1. terbium-doped HfO2, antipolar orthorhombic phase (Pbca), 18.8% of cation sites doped, 4.69% of oxygen sites vacant as compensation, stress-free, one quasi-random Hf26Tb6O61 cell: r²SCAN+rVV10 (remark: a more distorted form of the stress-free antipolar phase is lower) effective CN of Tb 6.6, mean bond distance of Tb to its bonded neighbours 2.302 Å, effective CN of Hf 6.5, mean bond distance of Hf to its bonded neighbours 2.125 Å, effective CN of O 3.4, mean bond distance of O to its bonded neighbours 2.145 Å